Calculated properties

r2SCAN ΔSCF gives Ga on As's site next to Mg on Ga's site in zinc-blende GaAs (space group F-43m) (charge -1, atom: As with 3 Ga at 2.43 to 2.44 Å and 1 Mg at 2.52 Å, 2.5 Å from the defect) (remark: such values missed their lab check; one k-point can split like atoms by about 0.3 eV) a change in arsenic 3d binding energy from its perfect-crystal value of -0.56 eV, an initial-state contribution to the As 3d core-level shift relative to the perfect crystal of -0.61 eV and a final-state contribution to the As 3d core-level shift relative to the perfect crystal of 0.05 eV.
LAK on r2SCAN geometries gives an O atom (bonded to 3 In and 1 Zn; 3.79 Å from the defect) at an O vacancy with one H 3.6 Å away (charge -1; as H on metal; the missing O was bonded to 2 In, 1 Ga and 1 Zn; the metals nearest to the vacant site are Zn at 1.8 Å, In at 1.8 Å, Zn at 2.5 Å, In at 2.7 Å and In at 3.5 Å) in amorphous multicomponent oxide with In, Ga and Zn cations in a mole ratio of 4:1:1 (remark: such values missed their lab check; a learned potential made the glass; it may ionize in a larger cell; metals trap two of the electrons, and in HSE06 such forms are almost never as stable as charge +1; the sign means little, as η is near 1) a ¹⁷O quadrupole coupling C_Q (eQV_zz/h) of 2.63 MHz.
HSE06 on r2SCAN geometries predicts that an In atom (bonded to 5 O; 3.37 Å from the defect) at interstitial H (charge +1; as a hydroxyl; nearest metals Ga at 2.4 Å, In at 2.6 Å, In at 2.7 Å, In at 2.8 Å and In at 3.1 Å) in a-InGaO (In:Ga = 3:1) (remark: such values missed their lab check, which had only other elements; a learned potential made the glass) has a C_Q(¹¹⁵In) of -374 MHz.
RPBE gives Cr on Ni's site next to a vacancy of Ni in Ni (space group Fm-3m) (in the lowest form on its migration path) a site-projected magnetic moment at the solute, μ_solute of -2.4 μ_B and a defect-induced change in total magnetic moment of -6.0 μ_B.
r2SCAN+rVV10 gives the reaction O-SiH(NMe2)2* + H2O → O-Si(NMe2)2(OH)* + H2 (co-reactant's ligand exchange; following O-H* + SiH(NMe2)3 → O-SiH(NMe2)2* + HNMe2; the grafted Si is bonded to one O of the surface) on α-cristobalite SiO2(101) surface with 4.9 single silanol groups/nm² (lateral cell size 1.63 nm²) (remark: charges from the smooth valence density) a Bader charge on the reacting Si atom in the transition state of 3.12 e.
r2SCAN+rVV10 predicts that a neutral Al atom on C's site in diamond(001)-2×1, clean (lateral cell area of 1.01 nm²) has a q_Bader(Al), first atomic layer of 2.23 e and a Bader charge of the Al atom (in the third atomic layer (between the dimer rows)) of 2.41 e.
hybrid DFT (HSE06) gives a substitutional Ge impurity at the Si site adjacent to a substitutional Mg impurity at the Si site in beta-Si3N4 (space group P63/m) (charge -1, spin 1/2, about Cs symmetry, nucleus: Si with 4 N at 1.72 to 1.74 Å, 3.41 Å from the atom with the most spin, mean of 2 alike) (remark: the isotropic part lacks core polarization) a ²⁹Si Fermi contact term of 3.66 MHz and an axial component b of the ²⁹Si hyperfine tensor (A∥ = a + 2b) of -0.43 MHz.
r2SCAN+rVV10 with HSE06 band edges predicts that a substitutional Ge impurity at the Sb site in tetragonal ordered AlSb0.5As0.5 (space group P-4m2) (ordered phase of the alloy, optimal growth conditions for incorporation, chemical potentials of 0 eV (Ge) and -0.48 eV (Sb) relative to their elemental references) (remark: not converged with the cell's size; not checked against measurements) has a formation energy E_f of the defect with charge 0 for a Fermi level at the top of the valence band of 0.68 eV.
r2SCAN-D4//ωB97X-D3(BJ) gives the gas-phase reaction WCl5 + Si(NH2)(OSiH3)3 → W(NHSi(OSiH3)3)Cl4 + HCl (second reactant: a molecular model of an amino group on oxide; surface modeled: silicon oxynitride) (remark: not checked against measurements; strong spin-orbit coupling is left out) an enthalpy change of the reaction at 298 K of -22.4 kJ mol⁻¹.
DD-PBE0 on HSE06 geometries gives Mo on Ti's site in tetragonal SrTiO3 (space group I4/mcm) (charge +1, spin 1/2, about C1 symmetry) (remark: some of the distortion may be the host's own) a combined contribution of all molybdenum atoms to the net spin magnetisation of 0.67 electrons, a combined contribution of all oxygen atoms to the net spin magnetisation of 0.19 electrons, a combined contribution of all strontium atoms to the net spin magnetisation of 0.01 electrons and a combined contribution of all titanium atoms to the net spin magnetisation of 0.13 electrons.
r2SCAN + one-dimensional multiphonon theory with HSE06 coupling gives a substitutional Pt impurity at the Al site in alpha-Al2O3 (total magnetic moment 1 μB for q = +2 and 0 μB for q = +1) (remark: one charge would lose its carrier to a band; from an extrapolated curve; such values missed their lab check badly, and real capture can be far faster) a direct nonradiative multiphonon hole capture cross section at T = 300 K, initial charge state +1 of 7.5e-24 cm².
r2SCAN molecular dynamics gives the recoil ejection of Mo from the surface of single layer of MoS2, modified by S→F substitution at 1.4 per nm² (θ = 0° kick along the outward normal to Mo, 17.59 eV, anchored by 5 Mo-S and 1 Mo-F bonds, 1.58 Å below the highest atom, 1.40 nm² cell, 0 K, single trajectory) an attractive force drawing Mo back to the surface after 95.71 fs of 2.96 eV/Å, an attractive force drawing Mo back to the surface after 115.32 fs of 2.14 eV/Å, an attractive force drawing Mo back to the surface after 144.74 fs of 1.71 eV/Å, an attractive force drawing Mo back to the surface after 180.7 fs of 0.62 eV/Å and an attractive force drawing Mo back to the surface after 226.47 fs of 0.43 eV/Å.
rev-vdW-DF2 gives solid Ga(C8H13O3)3 (C8H13O3 has SMILES CC([O-])=CC(=O)OC(C)(C)C) (molecular crystal, space group P21/c, 4 formula units per primitive cell, hypothetical packing copied from the Al analogue) (remark: this method missed its lab check on differences between like compounds; this functional's sublimation energies depend on the pseudopotentials) a sublimation energy excluding zero-point and thermal contributions of 162.0 kJ mol⁻¹, a latent heat of sublimation at 298 K, estimated by subtracting 2RT from the static energy of 157.0 kJ mol⁻¹, a static sublimation energy without molecular relaxation of 174.4 kJ mol⁻¹ and an intramolecular energy change on going from the crystal conformation to the relaxed gas-phase conformation of -12.4 kJ mol⁻¹.
DFT (r2SCAN) gives a-InGaO (In:Ga = 2:1) (in the absence of defects) (remark: such values missed their lab check; a learned potential made the glass) a ¹⁷O ⟨abs(C_Q)⟩ (mean over 8 quenched cells) of 3.56 MHz, a smallest site-averaged ¹⁷O C_Q magnitude among 8 quenched models of 3.38 MHz, a mean absolute C_Q(¹⁷O), max. of 8 quenched samples of 3.90 MHz, a 1σ inter-sample scatter of the mean ¹⁷O NQCC magnitude, C_Q, over 8 quenched models of 0.20 MHz, an average magnitude of the ⁷¹Ga quadrupole coupling constant C_Q, mean of 8 quenched samples of 17.5 MHz and a mean size of the quadrupole coupling C_Q of ⁷¹Ga, lowest of 8 quenched samples of 15.0 MHz.
DFT (r2SCAN) gives interstitial Ni (Ni_i) diffusion in bixbyite Y2O3 (path: the lowest for long-range travel, charge 0) (remark: a rival form or path lies close; not checked against measurements) an activation energy for migration under hydrostatic strain, volume change -1.5% of 1.515 eV, an activation energy for migration under hydrostatic strain, volume change +1.5% of 1.629 eV, a lowest migration barrier over all orientations with uniaxial stress along [110] giving -1% strain of 1.529 eV and a lowest migration barrier over all orientations with uniaxial stress along [110] giving +1% strain of 1.562 eV.
DFT (r2SCAN) predicts that interstitial B at the coincidence interface of tetragonal MoSi2(110) with O-terminated α-quartz SiO2(0001) (A = 1.59 nm² per solute, coincidence lattice of 9:7 surface meshes, azimuthal rotation 19°, SiO2 strained by 4.4% and 4%) (remark: not checked against measurements; an idealized interface, with no sites tried inside the SiO2; the partner has distorted) has a segregation energy for the energetically preferred site, interstitial solute in bulk MoSi2 as reference (negative = stable segregation) of -2.20 eV.
optB88-vdW//rev-vdW-DF2 gives the reaction Si3H8* → SiH3SiH2SiH2* + H* on Si-terminated MnP-type RhSi(011) (axes b < a < c) precovered with 10.1 F per nm² (1.58 nm² cell) (remark: the same calculation in rev-vdW-DF2 missed its lab check on clean surfaces' barriers; the surface itself rearranges; the layer rearranges into a lower form than its reference; the layer has a lower arrangement that the search missed; counts from the reactant's rearranged layer; may include a further rebuilding of the surface; a lower path, on which other bonds change too, may exist; the barrier may be too low, as DFT didn't follow the whole path; DFT didn't follow the whole path) a reaction barrier measured from the adsorbed reactant of 0.34 eV.
PBEsol on HSE06 geometries gives Ba on Hf's site next to W on Hf's site in monoclinic HfO2 (space group P21/c) (charge -1, spin 1/2, about C1 symmetry, nucleus: O with 1 W at 2.11 Å and 3 Hf at 2.20 to 2.30 Å, 2.11 Å from the atom with the most spin) an isotropic hyperfine interaction with the oxygen-17 nucleus of -1.97 MHz, an axial component of the ¹⁷O hyperfine tensor, (A∥ − A_iso)/2 of -5.58 MHz and an atomic spin population (Voronoi partitioning) of 0.050 electrons.
ωB97M-V//ωB97X-D3(BJ) gives gaseous TeH(OtBu) (name: (tert-butoxo)hydridotellurium) (remark: the ion is at best metastable) an energy change of the cation on relaxation from the neutral geometry of -0.33 eV.
HSE06-D3(BJ)//r2SCAN+rVV10 predicts that the reaction N-H* + SiH3(NiPr2) → N-SiH3* + HNiPr2 (first ligand exchange) on Si(100)-(2×1), with one NH2 and one H on each dimer, and every NH2 on the same side of the row (1.18 nm² cell) (remark: its k-points omit Γ, so the gap may be too wide) has a theoretical E_gap (thin slab, incl. surface states, before reaction) of 1.96 eV, an ε_HOMO of the starting slab relative to the vacuum level of -4.82 eV, a vacuum-aligned lowest empty level of the slab before the surface reaction of -2.85 eV, a theoretical HOMO–LUMO gap of the thin slab after reaction (including surface states, any gaseous by-product removed) of 1.97 eV, a highest occupied level of the slab relative to the vacuum level after the reaction and removal of any gaseous product of -4.91 eV and an energy of the slab's lowest unoccupied state relative to the vacuum level after reaction and removal of any gas-phase product of -2.94 eV.
a mean-field microkinetic model on optB88-vdW//rev-vdW-DF2 (worse than guessing on published processes) predicts that Cu-on-Cu(111) thermal ALD, [Cu(Me-amd)]2 pulse then H2 pulse (doses: 10 Pa for 2 s then 100 Pa for 10 s, with 5 s purges, Me-amd: N,N'-dimethylacetamidinate) (remark: this model missed its lab check; the precursor already loosens a ligand as it lands; the model has no sink for the precursor's carbon, so any that stays limits growth; unlimited, CVD-like growth from an endless supply of gas) has a net number of Cu atoms deposited per unit area per cycle at 100 °C of 0.38 atoms/nm², a net number of Cu atoms deposited per unit area per cycle at 200 °C of 36 atoms/nm², a net number of Cu atoms deposited per unit area per cycle at 300 °C of 5900 atoms/nm² and a net number of Cu atoms deposited per unit area per cycle at 400 °C of 170000 atoms/nm².
r2SCAN+rVV10 gives the reaction Te-O + H2O → Te-OH + H-O of one molecule with one Te-O bond in TeO2 in non-crystalline form (one 2.13 Å bond taken as typical, in a 132° Te–O–Te linkage with 4 O on the attacked Te and 2 Te on the leaving-group O, once the product has formed) (remark: a learned potential made the glass; other bonds change too) a QTAIM charge of the attacked Te center of 2.37 e, an AIM charge on the departing oxygen atom of -1.22 e, a Bader charge of the oxygen from the molecule of -1.27 e and a transferred-H Bader charge of 0.65 e.
RPBE on r2SCAN+rVV10 geometries gives the RhAl(110)/w-AlN(0001)/RhAl(110) heterostructure under short-circuit boundary conditions (8 cation planes thick, CsCl-type RhAl strained to fit the film, abrupt single-domain model, polarized from bottom to top, with one N vacancy in the outermost layer at the bottom interface, one per 83 Å², neutral cell) (remark: not checked against measurements; the electrode is strained by up to 6.4%; an electrode reconstructed) an E_f(vacancy) (vs. N2 at 0 K, uncorrected) of 1.87 eV.
optB88-vdW//rev-vdW-DF2 gives the reaction Ru(Me-amd)2(CO)2* → Ru(CH3NC(CH3)NCH2)(Me-amd)(CO)2* + H* on Ru(10-15) precovered with 5.9 Si per nm² (1.69 nm² cell, Me-amd: N,N'-dimethylacetamidinate) (remark: the same calculation in rev-vdW-DF2 missed its lab check on clean surfaces' barriers; it binds differently on the clean surface) an ETS(covered) − ETS(clean), both relative to the gas phase of 2.93 eV.
r2SCAN with semicore states gives an O atom (bonded to 1 In and 2 Ga at 1.82 to 2.20 Å) in amorphous multicomponent oxide with In, Ga and Zn cations in a mole ratio of 1:2:1 (quenched, defect-free, sample ID 7) (remark: such values missed their lab check; a learned potential made the glass) a ¹⁷O quadrupole coupling C_Q (eQV_zz/h) of 5.66 MHz.
RPBE//rev-vdW-DF2 gives the surface reaction SiH3CH3_ads → SiH2CH3_ads + H_ads on Ti5Si3(0001), Si/Ti termination (remark: the program warned about an electronic state; it probably has a faster way to split) a reaction barrier measured from the adsorbed reactant of 0.49 eV and an energy of the activated complex relative to the reactant in the gas phase of -1.17 eV.
r2SCAN + one-dimensional multiphonon theory with HSE06 coupling gives a substitutional Ir impurity at the Ga site in β-Ga2O3 (Ga site in a shell of 6 O, mean radius 2.00 Å, charge states +1 and 0 with net moments of 1 μB and 0 μB respectively) (remark: other routes probably dominate; such values missed their lab check badly, and real capture can be far faster) a direct non-radiative multiphonon capture cross-section for electrons at 300 K, defect initially in charge state +1 of 1.7e-17 cm².
DFT (r2SCAN) gives CuAl2 (θ phase) (211) twin boundary with Ta on Al sites (1 solute atom per 0.74 nm²) (remark: not checked against measurements) a solute-induced change in the work of separation per solute atom in the Rice-Wang model, solute staying where cleavage leaves it (negative = embrittling) of 1.67 eV, a ΔW_sep per unit area, no solute redistribution after cleavage of 0.36 J/m2 and a free-surface segregation energy ΔE_seg^FS in CuAl2, relative to the solute on a substitutional bulk site, with the solute where cleavage leaves it (negative = segregation favored) of 1.02 eV.
DFT (PBEsol) predicts that B randomly substituted for Al in cubic AlNi (space group Pm-3m) (Al-site fraction 6%, overall site fraction 2.8/100) (remark: many defects may have changed form on relaxing) has a ρ of 6.09 g/cm³ and a relative volume difference from the pristine crystal with the same number of sites (uncertain by 0.5 percentage points or more) of -1.1 %.
DFT (r2SCAN) gives an extra Sn atom in organosilicate glass (SiCOH) with one methyl group to three Si (0 charge state, average over supercells) (remark: the glass is a bond-switching model) a Bader charge of Sn at the start of migration of 0.93 e, a total magnetization at the starting point of the migration path of 0.0 μ_B, a dNN(Sn) in the initial state of migration of 1.77 Å and a network deformation energy of the glass in the initial configuration of the diffusion hop of 4.94 eV.
r2SCAN+rVV10 gives one triplet O2 molecule in amorphous HfAl2O5 (at one cell's lowest site, centred 1.35 Å from the nearest atom of the undisturbed glass, closest contact O to Al 2.11 Å, at rest) (remark: a learned potential made the glass; bonds of the glass change; the search can miss sites where the gas takes an electron or reacts) a net charge of the molecule from Bader analysis of -0.19 e, a spin moment on the molecule normalized to the free-molecule value of 0.91, a molecular bond distance d_mol of 1.234 Å, a largest atomic displacement u_max (glass atoms only) of 1.72 Å, a ΔE_strain of the amorphous host of 1.05 eV and a strain energy still stored in the matrix after removal of the gas species of 0.52 eV.
HISS predicts that O-site N near the a-Al2O3/a-InGaZnO4 interface (site with 1 Al, 1 Ga and 1 In neighbors in amorphous InGaZnO4, 0.6 Å away from interface 2) (remark: one site in one model; a metastable level in HSE06; includes a wider rearrangement of the stack; not converged with the cell's size; an unsure charge correction; its depth differs with its charge; the same calculation in HSE06 missed its lab check) has a trap energy ET − EV for the +5/+4 transition, with respect to the a-InGaZnO4 valence band of 2.23 eV.